Simulation summary

| Formula | Symmetry | System | Functional | Remark | Result |
|---|---|---|---|---|---|
| tetragonal LaNi2Si2N | P4/mmm, tetragonal | - | MACE-MPA-0 (machine-learned potential) | - | bulk modulus B 147 GPa |
| PdCoNi6 | Pmm2 | - | MACE-MPA-0 (machine-learned potential) | - | volume 12 Å3/atom |
| tetragonal Y2Co5P2 | P4/mmm, tetragonal | - | r²SCAN | - | N(E) within ~0.2 eV of E_F 0.466 states/eV per atom; spin polarization ratio near the Fermi energy 12.49 %; largest local magnetic moment (spin contribution) 1.403 Bohr magnetons |
| MnTiBr6 | R-3 | - | TASK | doubtful | electron effective mass 1.61 m_e |
| rhombohedral Ca4Se3 | R-3m, rhombohedral | - | BEEF-vdW | doubtful: it includes the strain energy of another functional's geometry | formation energy per atom -1.7 eV atom⁻¹ |
| orthorhombic KO | Cmce, orthorhombic | +1.5% axial strain in the [100] direction | HSE | - | electron effective mass 1.11 m_e |
| V3PtB4 | Pmmm | +3% biaxial strain in the (001) plane, other dimensions held | GGA-PBEsol | - | computed E_gap 0.0 eV |
| tetragonal Cu2AlGaSe4 | I-4, tetragonal | - | PET-OMAD-S (machine-learned potential) | - | volume 21 Å3/atom |